Computed values

Bi$_{2}$S$_{3}$ (bismuth trisulfide) (space group P-1), Ti dopant on a Bi site (site 2 of 3), substitution level 1/12 by RS-DDH => calculated gap between filled and empty levels 0.814 eV, net spin moment of the cell 0.999 μB, largest spin moment on one atom 0.861 μB
AlTa$_{4}$B$_{10}$ (space group P6/mmm), Ti dopant on a Ta site (site 1 of 2), with 25% titanium by LDA => density of states within about 0.4 eV of the Fermi level 0.211 states/eV per atom
La$_{2}$LiO$_{3}$H (space group Immm), (010) surface plane, 9.3 Å thick film by PBEsol => ionization potential 3.55 eV
FeCoSi (space group P-62m), (10-10) surface, 15.2 Å film by r²SCAN => density of states within about 0.2 eV of the Fermi level 0.525 states/eV per atom, spin polarisation near the Fermi level -49.78 %, largest spin moment on one atom 2.852 μB
Ta$_{3}$O$_{7}$F (space group Cmmm), (010) surface plane, 10.7 Å thick film by HISS => calculated smallest direct gap 4.879 eV
Ag4Sn (space group I4/m), (110) surface, 4.6 Å film by PBEsol => work function 4.13 eV
Ni$_{2}$Pd$_{13}$ (space group P-1), (010) surface plane, 12.6 Å thick film by r²SCAN => magnetic moment 0.46 μB/atom
In$_{6}$As$_{5}$Sb (space group C2), Hg dopant on an In site (next to 4 As), substitution level 1/24 by MACE-MPA-0 (machine-learned potential) => substitution energy 0.68 eV